| Formula | Space group | Case | Functional | Remark | Result |
|---|---|---|---|---|---|
| reaction AlH2(iPr-amd)* → AlH(iPr-amd)* + H* on Al-terminated NiAl(100) | - | iPr-amd: N,N'-diisopropylacetamidinate | harmonic transition-state theory on rev-vdW-DF2 | this method missed its lab check on barriers; the barrier may be far too high, as the path may not begin at the reactant's lowest pose | log10 of the forward rate constant in s⁻¹ (200 °C) 7.7; log10 of the forward rate constant in s⁻¹ (300 °C) 8.7; log10 of the forward rate constant in s⁻¹ (400 °C) 9.4; log10 of the backward rate constant in s⁻¹ (300 °C, per site at unit coverages) 7.0; log10 of the reaction probability per collision from the gas (300 °C) 0.0 |
| amorphous gallium zinc oxide with an atomic Ga:Zn ratio of 5:1 | - | O atom (neighbours Ga at 1.88 Å (which has 5 O), Ga at 1.90 Å (4 O), Ga at 1.98 Å (6 O), Zn at 2.48 Å (4 O); 2.59 Å from the defect) at interstitial H (charge -1; as H on metal; nearest metals Zn at 1.7 Å, Ga at 1.7 Å, Zn at 2.5 Å, Ga at 2.9 Å and Ga at 3.1 Å) | HSE06 on r2SCAN geometries | such values missed their lab check; a learned potential made the glass; usually not the lowest form at this charge | quadrupole coupling C_Q of ¹⁷O 4.29 MHz; field-gradient asymmetry η 0.63 |
| a perfect crystal of fcc Cu | - | pulled normal to (513) at 0 K with the lateral lattice held and no shear, in its smallest cell, which allows no slip, tension positive | r²SCAN | - | normal stress (at 31.5% strain) 22.3 GPa; normal stress (at 33% strain) 22.2 GPa; normal stress (at 36% strain) 22.0 GPa; normal stress (at 39% strain) 21.7 GPa |
| HfO2 | Pca21 | polar orthorhombic structure, axes b < c < a, in tension along [001], other stresses relaxed | r²SCAN | - | distance between the Hf-O neighbours that the load stretches most (at 9.1% tensile strain) 2.370 Å; distance between the Hf-O neighbours that the load stretches most (at 9.4% tensile strain) 2.392 Å; distance between the Hf-O neighbours that the load stretches most (at 9.7% tensile strain) 2.424 Å; distance between the Hf-O neighbours that the load stretches most (at 10% tensile strain) 2.463 Å |